Computed values

Q: What does r²SCAN + SOC give for tetragonal iron nickel gallium nitride Fe₂NiGaN [P4/mmm, tetragonal]?
A: The orbital magnetic moment of iron with spins along c is 0.032 μB and the m_L(Fe) with spins along the a direction is 0.035 μB.

Q: What does r²SCAN+U shifted to the HSE06 gap give for monoclinic SrMn₃O(PO₄)₃ [P2₁/m, monoclinic]?
A: The E_onset (direct absorption, α = 10/μm) is 3.45 eV.

Task: estimate the r²SCAN + SOC result for hole transport in orthorhombic zirconium copper germanide Zr₂CuGe₄ [Cmcm, orthorhombic] (remark: The undoped crystal's own electrons and holes change the coefficient by 10 μV/K or more up to 10²¹ per cm³ at 300 K, up to 10²¹ at 600 K and up to 10²¹ at 900 K, and the second set's often at heavier doping and lower temperature too. Those values hang on the overlap, and on giving electrons and holes the same relaxation time).
Answer: thermoelectric power at 600 K and a carrier density of 1e+18 cm⁻³ 9 μV K⁻¹, thermoelectric power at 600 K and a carrier density of 1e+19 cm⁻³ 9 μV K⁻¹, thermoelectric power at 600 K and a carrier density of 1e+20 cm⁻³ 9 μV K⁻¹ and thermoelectric power at 600 K and a carrier density of 1e+21 cm⁻³ 3 μV K⁻¹

Q: What does r2SCAN give for PbHg2O4 [C2/m]?
A: The EFG V_zz (Hg) is -51.4 ×10²¹ V/m², the electric field gradient asymmetry η at the mercury nucleus is 0.20, the magnitude of e²qQ/h at the Hg site is 481 MHz and the maximum mercury nuclear quadrupole resonance (NQR) frequency is 242 MHz.

Task: estimate the r2SCAN result for trigonal strontium rhodium iridium phosphide SrRhIrP₂ [P3₂21, trigonal].
Answer: EFG V_zz (Ir) 15.2 ×10²¹ V/m², electric field gradient asymmetry η at the iridium nucleus 0.51, magnitude of e²qQ/h at the Ir site 300 MHz and maximum iridium nuclear quadrupole resonance (NQR) frequency 157 MHz

Q: What does r2SCAN give for tetragonal La-Ir-Al compound LaIr₂Al₂ [P4/nmm, tetragonal]?
A: The EFG V_zz (La) is 0.11 ×10²¹ V/m², the magnitude of e²qQ/h at the La site is 0.562 MHz and the maximum lanthanum nuclear quadrupole resonance (NQR) frequency is 0.120 MHz.

Q: What does r²SCAN+rVV10 with HSE06 band edges give for P4/nmm Bi2OS2(001) on P63/mmc Al5C3N(0001)?
A: The VBM of Bi₂OS₂ relative to Al₅C₃N is -0.52 eV and the CBM of Bi₂OS₂ relative to Al₅C₃N is -2.16 eV.

Task: estimate the HSE06 result for silver in an interstitial position in a-Zr₂Al₂O₇ (mean over sites) (remark: this method failed its lab check; a learned potential made the glass).
Answer: (0/−) thermodynamic transition level above the valence band edge 3.96 eV, (0/−) thermodynamic transition level below the conduction band edge 1.32 eV, (3+/+) thermodynamic transition level above the valence band edge 0.81 eV, (3+/+) thermodynamic transition level below the conduction band edge 4.46 eV, (+/−) thermodynamic transition level above the valence band edge 4.09 eV and (+/−) thermodynamic transition level below the conduction band edge 1.18 eV

Task: estimate the HSE06 result for an arsenic self-interstitial in zinc-blende gallium arsenide.
Answer: zero-phonon line (ZPL) for electron capture at q = +1 0.87 eV, Franck–Condon relaxation energy on electron trapping by the +1 charge state 1.37 eV, average phonon energy for electron capture in charge state +1 11 meV, lower-bound Huang-Rhys factor for capture of an electron by the defect with charge +1 125.2 and classical activation energy for non-radiative electron capture by a centre of charge +1 0.05 eV

Task: estimate the HSE06 + SOC result for n-type carriers in α-quartz-type boron arsenate.
Answer: thermoelectric power at 300 K and a carrier density of 1e+21 cm⁻³ -14 μV K⁻¹

Q: What does r2SCAN give for the 197Au Mössbauer spectrum of Zr2AuAl [Pmmm]?
A: The gold quadrupole splitting Δ is -2.30 mm/s, the EFG V_zz (Au) is -19.0 ×10²¹ V/m² and the electric field gradient asymmetry η at the gold nucleus is 0.95.

Task: estimate the r²SCAN+rVV10 result for HfGeS4 [Cmc21].
Answer: Hf RMS displacement per axis at 298 K 0.082 Å, Ge RMS displacement per axis at 298 K 0.093 Å and S RMS displacement per axis at 298 K 0.099 Å